Simulation summary

B1 Co6 Ge2 (P-62m, hexagonal), Si_{Ge}, substitution level 1/6 / DFT (PBEsol) / density of states within about 0.4 eV of the Fermi level 1.133 states/eV per atom / spin polarisation near the Fermi level -48.23 % / net spin moment of the cell 15.57 μB / largest spin moment on one atom 1.008 μB
ordered W2.5Mo0.5Ni (P-4m2, tetragonal) / DFT (PBEsol) / theoretical band gap 0.0 eV
Mn1 Re1 Si2 Sr2 (P-4m2, tetragonal) / HISS (remark: doubtful) / volume 25 Å³/atom
Cl3 H1 Mn1 (P-1, triclinic), isolated sheet, 1L / rVV10 (remark: not the ground state) / formation energy -0.9 eV/atom
Au4 Hf2 Sn4 Zr1 (I-42m, tetragonal), neutral V_{Sn} (site 2 of 2), 33-atom cell, chemical potentials of the pure elements / r2SCAN meta-GGA / formation energy 3.3 eV
L12 TiAl3 (Pm-3m), Fe substituting for Ti, 1 in 8 / r2SCAN meta-GGA / lattice constant a 3.946 Å / mean distance from the doped site to its 12 nearest neighbours 2.762 Å / change in volume per atom -0.748 %
Cu1 Sb1 Se1 (100) surface (Pmn2_1, orthorhombic), 3.8 Å slab / HSE06 hybrid DFT / theoretical smallest direct gap 1.102 eV
Cr4 Ga1 (I4/m, tetragonal) / SevenNet-l3i5 (machine-learned potential) / formation energy 0.0 eV/atom
TiV2Mo (Fm-3m) / r2SCAN meta-GGA / density of states within about 0.2 eV of the Fermi level 1.725 states/eV per atom / mean Fermi velocity 3.644 10⁵ m/s
TaNb3Mn2In2 (I4/mmm) / MACE-MPA-0 (machine-learned potential) / bulk modulus 127 GPa
Mg5Ni (P4/mmm), (110) surface, 6.6 Å film / DFT (PBEsol) / surface energy 0.9 J/m2
C1 Nb1 V1 (Pnma, orthorhombic) / SevenNet-l3i5 (machine-learned potential) (remark: without LO-TO splitting) / highest zone-center phonon 628 cm-1
Cd3InGaO6 (R3m) / DFT (PBEsol) / bulk modulus 131 GPa
NaMg2AlS4 (I-42m), (100) surface, 9.0 Å film / HSE06 hybrid DFT / surface energy 0.8 J/m2
Cd4LaLi (Pmma) / PET-OMAD-S (machine-learned potential) / volume 22 Å³/atom
Al2 S3 (I4_1md, tetragonal) / GW (G0W0 from r²SCAN) / theoretical band gap 5.0 eV [measured: Al2 S3 (α, P61): band gap 4.1 eV (300 K)]
In4 Ti5 (110) surface (I4/mmm, tetragonal), 7.1 Å slab / MACE-MPA-0 (machine-learned potential) / surface energy 1.4 J/m2
Cr3 N1 Pt1 (R-3m, rhombohedral), O_{N}, substitution level 1/7 / r2SCAN meta-GGA (remark: doubtful: the cells may be in different spin or electronic states, so their differences needn't come from the stated change) / net spin moment of the cell 49.15 μB
Ce1 In1 Pd2 (10-10) surface (P6_3/mmc, hexagonal), 8.0 Å slab / r2SCAN meta-GGA (remark: doubtful) / work function 3.3 eV
AgCu3 (Imma), (001) surface, 14.7 Å film / DFT (PBEsol) (remark: doubtful) / density of states within about 0.2 eV of the Fermi level 0.305 states/eV per atom
Ir1 Sb1 Te1 (001) surface (P2_13, cubic), 6.4 Å slab / vdW-DF-cx / electron affinity 4.5 eV
ordered Zr0.5Ti1.5Mn (P4/mmm, tetragonal) / PET-OMat-S (machine-learned potential) / volume 16 Å³/atom
ordered Zr0.5Ti1.5N (Amm2, orthorhombic), neutral V_{N} (next to 5 Ti and 1 Zr), 24 atoms per supercell / HSE12 / density of states within about 0.4 eV of the Fermi level 0.361 states/eV per atom
ordered Ga0.625Al0.375As (R3m, rhombohedral), Be_{Al} (site 2 of 3), substitution level 1/9 / TM (remark: doubtful: it includes the strain energy of another functional's geometry) / substitution energy 1.0 eV
Ga1 P1 Rb1 (010) surface (C2/m, monoclinic), 4.0 Å slab / rMS-RPBEl (remark: doubtful: it includes the strain energy of another functional's geometry) / surface energy 0.2 J/m2
2H-SnS2 (P-3m1), Ir substituting for Sn, 1 in 9 / r²SCAN+rVV10 / lattice constant a 3.659 Å / lattice constant c 5.779 Å / mean distance from the doped site to its 6 nearest neighbours 2.379 Å / change in volume per atom -3.236 %
BaMgAu2Ga (I-4m2), neutral Mg-on-Au antisite, 25-atom cell / r²SCAN+D3(BJ) / density of states within about 0.4 eV of the Fermi level 0.523 states/eV per atom
SrAg2SeTe (P3m1), neutral Sr vacancy, 30-atom cell / TPSSh / theoretical gap between filled and empty levels 0.000 eV
Ba1 Ni3 (11-20) surface (R-3m, rhombohedral), 4.1 Å slab / HISS (remark: doubtful) / work function 2.8 eV
N1 V8 (100) surface (P4_2/mnm, tetragonal), 17.2 Å slab / DFT-LDA / work function 5.0 eV
As1 O4 Pd1 (I4_1md, tetragonal), Pb_{As}, substitution level 1/6 / OFR2 (remark: doubtful: it includes the strain energy of another functional's geometry) / substitution energy 0.8 eV
Fe3 Ru1 Y2 (P6_3/mmc, hexagonal) / DFT (PBEsol) / magnetic moment 0.8 μB/atom